First-principles data

* NbP (space group Fm-3m): RPBE (remark: doubtful: it includes the strain energy of another functional's geometry) energy relative to the I41md phase 393.4 meV atom⁻¹